Simulation summary

Task: estimate the HSE06+BSE result for K2LaYO4 [P2/m].
Answer: refractive index at 589 nm with excitons 1.985

Task: estimate the HSE06+BSE result for Cs3F2Br [P-3m1] (same cell size and shape as Cs3F2Cl).
Answer: refractive index at 589 nm with excitons 1.737

Task: estimate the HSE06+BSE result for AlSbO4 [Cmmm].
Answer: refractive index at 589 nm with excitons 1.961

Q: What does HSE06+BSE give for K2Mg2Si2O7 [P-31m] (under an applied pressure of 3 GPa)?
A: The refractive index at 589 nm with excitons is 1.751.